At the HISS level, v_C^{0} (next to 3 Hf and 3 Sc) in Sc3HfSn2C2 (No. 156) (periodic cell with 32 atoms) shows a density of electronic states g(E) within roughly 0.4 eV on either side of the Fermi level of 0.314 states/eV per atom.
At the GFN1-xTB (tight binding) level, SnSi6C (P3m1) shows a density of electronic states g(E) within roughly 0.4 eV on either side of the Fermi level of 0.322 states/eV per atom.
According to HSE12, the Ni4CuAl5 (110) surface (No. 123) (8.2 Å thin film) (remark: doubtful: it includes the strain energy of another functional's geometry) has a specific surface energy of 1.68 J/m^2.
At the r2SCAN+rVV10+SOC level, Ca2Pd6Sb3 (No. 189) shows a density of electronic states g(E) within roughly 0.4 eV on either side of the Fermi level of 0.354 states/eV per atom.
According to HISS+SOC, the (010) surface of Ga5AlP4As2 (Cm) (11.7 Å film) has an ionization potential (IP) of 5.99 eV.
At the HISS level, the Sr2CaIn2As4 (010) surface (No. 12) (8.5 Å thin film) shows an electron affinity of 3.55 eV.
According to PBEsol, the disodium peroxide (11-20) surface (No. 194) (9.2 Å thin film) has a specific surface energy of 0.74 J/m^2.
According to PET-OMAD-S (machine-learned potential), the V11Pt (001) surface (No. 71) (18.7 Å thin film) has a specific surface energy of 2.86 J/m^2.
According to PBEsol, Li2AlGaSe4 (No. 111) has an atomic volume of 22.7 Å^3/atom.
According to r2SCAN, the ScZr2Fe (110) surface (No. 62) (7.7 Å thin film) has a specific surface energy of 1.77 J/m^2.
At the HSE06 level, the (001) surface of HfTi5In6 (Immm) (19.0 Å film) shows a workfunction of 4.19 eV.
According to PBEsol, the VAu3 (10-10) surface (No. 194) (9.9 Å thin film) (remark: not the ground state) has a specific surface energy of 1.12 J/m^2.
According to PBEsol, Ir_Ru in CaRuGa2 (No. 166) (on 1 of 8 sublattice sites) has a density of electronic states g(E) within roughly 0.4 eV on either side of the Fermi level of 0.476 states/eV per atom.
According to LDA, the BaRh2Zn (11-20) surface (No. 166) (8.8 Å thin film) has a density of electronic states g(E) within roughly 0.2 eV on either side of the Fermi level of 1.077 states/eV per atom.
According to HSE06, the Y2Fe3Si (10-10) surface (No. 194) (13.2 Å thin film) has a total magnetic moment per atom of 1.15 μB/atom.
According to r2SCAN+SOC, Zr2TiN (No. 71) has a density of electronic states g(E) within roughly 0.2 eV on either side of the Fermi level of 0.651 states/eV per atom and a mean Fermi velocity ⟨vF⟩ of 3.141 10⁵ m/s.